r2SCAN meta-GGA gives InHf in P4/mmm a rigidity modulus of 60 GPa and a modulus of elasticity of 152 GPa.